r2SCAN+rVV10 gives the reaction Si-O + CH3OH → Si-OCH3 + H-O of one molecule with one Si-O bond in Si32P4O74 supercell representing PSG with Si/P = 8 (at one 1.61 Å bond picked as typical, with the attacked Si bonded to 4 O, and the leaving O to 2 Si at an angle of 132° to the bond, at the transition state) (remark: the glass is a bond-switching model) a ν_imag (rest of the glass frozen) of 597 cm^-1, a distance between the attacked Si and the leaving O of 1.89 Å, a Si···O separation of the attacked centre and the guest molecule's O of 1.80 Å, an interatomic distance between the reacting molecule's O and the migrating H of 1.37 Å and a separation between the departing oxygen and the hydrogen being transferred of 1.10 Å.